formula; functional; remark; shortest bond from adsorbate Al to surface Co [Å]; shortest bond from adsorbate Al to surface Al [Å]; shortest bond from adsorbate F to surface Al [Å]; Al-C bond length within the adsorbate [Å]; Al-F bond length within the adsorbate [Å]
Al(CH3)2F on Al/Co-terminated CoAl(110); rev-vdW-DF2; some starts fell apart, so it may be short-lived; 2.54; 2.93; 1.86; 1.98; 1.87